Simulation summary

Q: What does DFT-r2SCAN give for Fe5Co2PtNi2 (P4mm)?
A: The density of states N(E) averaged over approximately EF ± 0.2 eV is 0.660 states/eV per atom, the spin polarisation in the vicinity of the Fermi level is -58.99 % and the highest spin moment of any atom is 3.203 μB.

Q: What does DFT-PBE give for monoclinic strontium zirconium ruthenium oxide (Sr2ZrRuO6) (C2/m)?
A: The density of states N(E) averaged over approximately EF ± 0.2 eV is 0.259 states/eV per atom, the spin polarisation in the vicinity of the Fermi level is -98.15 % and the highest spin moment of any atom is 1.402 μB.

Q: What does DFT-r2SCAN give for YFeSi (P4/nmm)?
A: The density of states N(E) averaged over approximately EF ± 0.2 eV is 0.804 states/eV per atom.

Task: estimate the PBE+SOC result for orthorhombic ordered Ge0.5SiSn0.5C (Imm2) (-0.75% biaxial strain in the (010) plane).
Answer: density of states N(E) averaged over approximately EF ± 0.2 eV 0.250 states/eV per atom

Q: What does DFT-PBEsol give for Ti3V3GeSi2 (P-6)?
A: The density of states N(E) averaged over approximately EF ± 0.2 eV is 1.062 states/eV per atom, the spin polarisation in the vicinity of the Fermi level is 27.04 % and the highest spin moment of any atom is 0.420 μB.

Task: estimate the DFT-PBE result for orthorhombic Pd-Pt compound PdPt (Imm2).
Answer: density of states N(E) averaged over approximately EF ± 0.2 eV 1.771 states/eV per atom

Q: What does DFT-PBEsol give for cubic Ni-Al compound Ni3Al (Fm-3m) (at 12 GPa)?
A: The density of states N(E) averaged over approximately EF ± 0.2 eV is 0.655 states/eV per atom and the average Fermi velocity is 3.274 10⁵ m/s.

Task: estimate the WC result for WMoSi4 (C2/m) (+2% uniaxial strain along [100]) (remark: doubtful: the average over energy may be far from the value at the Fermi level itself, and can even change the other way).
Answer: density of states N(E) averaged over approximately EF ± 0.2 eV 0.102 states/eV per atom

Q: What does PBEsol+D3 give for tetragonal CSi5 (I-4m2) (+2.25% shear strain between [100] and [001])?
A: The density of states N(E) averaged over approximately EF ± 0.2 eV is 0.058 states/eV per atom.

Task: estimate the rev-vdW-DF2 result for orthorhombic Ni2OSI2 (Pmm2) (on the lattice of Ni2OSBr2).
Answer: density of states N(E) averaged over approximately EF ± 0.2 eV 0.630 states/eV per atom

Task: estimate the BLYP result for monoclinic sodium ruthenium platinum antimonide (Na4RuPtSb4) (C2/m).
Answer: density of states N(E) averaged over approximately EF ± 0.2 eV 0.459 states/eV per atom

Task: estimate the DFT-PBEsol result for orthorhombic Li-Sc-Ta compound Li2ScTa (Pmm2) (+1.5% uniaxial strain along [100]) (remark: doubtful: the average over energy may be far from the value at the Fermi level itself, and can even change the other way).
Answer: density of states N(E) averaged over approximately EF ± 0.2 eV 0.797 states/eV per atom

Task: estimate the LDA (VWN) result for Pd3TeSe5 (P3m1) (on the lattice of Pt3TeSe5).
Answer: density of states N(E) averaged over approximately EF ± 0.2 eV 0.432 states/eV per atom

Task: estimate the DFT-PBEsol result for tetragonal lead silicide (PbSi2) (I4/mmm).
Answer: density of states N(E) averaged over approximately EF ± 0.2 eV 0.464 states/eV per atom

Q: What does DFT-r2SCAN give for HTaS3 (R3m) (at 2 GPa)?
A: The density of states N(E) averaged over approximately EF ± 0.2 eV is 0.370 states/eV per atom.

Task: estimate the DFT-PBEsol result for ScAl2As3 (P-6m2).
Answer: density of states N(E) averaged over approximately EF ± 0.2 eV 0.237 states/eV per atom

Q: What does DFT-PBE give for rhombohedral tin phosphide (SnP3) (R-3m)?
A: The density of states N(E) averaged over approximately EF ± 0.2 eV is 0.236 states/eV per atom.

Q: What does DFT-PBE give for trigonal NbSTe (P-3m1)?
A: The density of states N(E) averaged over approximately EF ± 0.2 eV is 0.608 states/eV per atom.

Task: estimate the DFT (LDA) result for HfSSe (R3m) (on the lattice of MoSSe).
Answer: density of states N(E) averaged over approximately EF ± 0.2 eV 0.641 states/eV per atom and average Fermi velocity 3.046 10⁵ m/s

Q: What does DFT-r2SCAN give for hexagonal scandium aluminum arsenide (Sc2AlAs3) (P-6m2)?
A: The density of states N(E) averaged over approximately EF ± 0.2 eV is 0.162 states/eV per atom.

Task: estimate the DFT (LDA) result for hexagonal zirconium carbide (Zr3C2) (P6_3/mmc).
Answer: density of states N(E) averaged over approximately EF ± 0.2 eV 0.253 states/eV per atom

Q: What does GFN1-xTB (tight binding) give for orthorhombic Ge3C2 (Imm2)?
A: The density of states N(E) averaged over approximately EF ± 0.2 eV is 0.125 states/eV per atom.

Q: What does DFT-PBE give for IrRhCo8 (P3m1) (+1.5% biaxial strain in the (0001) plane)?
A: The density of states N(E) averaged over approximately EF ± 0.2 eV is 1.105 states/eV per atom, the spin polarisation in the vicinity of the Fermi level is -36.01 %, the highest spin moment of any atom is 1.831 μB, the elastic strain energy is 7.401 meV/atom and the direction-averaged in-plane stress σip (positive for tension) is 6.596 GPa.

Task: estimate the DFT-PBE result for hexagonal chromium iron germanide (Cr3Fe3Ge2) (P-6m2).
Answer: density of states N(E) averaged over approximately EF ± 0.2 eV 0.854 states/eV per atom, spin polarisation in the vicinity of the Fermi level -5.31 % and highest spin moment of any atom 1.925 μB